DFT results

crystal  space group  case  method  remark  result
HfTiPd  P4/nmm  -  DFT-HSE06  without LO-TO splitting  ω_max(Γ) 306 cm^-1
ordered Sn₀.₅Ge₀.₅  F4̄3m  under 1.5 GPa  DFT-r2SCAN  -  a 6.075 angstrom; D_calc 5.668 g/cm³; mean nearest-neighbour (NN) spacing 2.631 angstrom; shortest center-to-vertex distance in the Sn coordination polyhedron 2.631 angstrom; longest Sn–neighbour distance in the first coordination sphere 2.631 angstrom; change in cell volume -2.528 %
Ta₃W₅  Pmm2  -  r²SCAN+SOC  -  V/N 16.9 Å³ per atom
K₂HfTaO₆  Fm3̄m  -  SevenNet-l3i5 (machine-learned potential)  -  longitudinal sound speed in the polycrystalline material 6.471 km/s; transverse acoustic velocity v_T in polycrystalline form 3.509 km/s; Debye temperature from elastic constants 486.0 K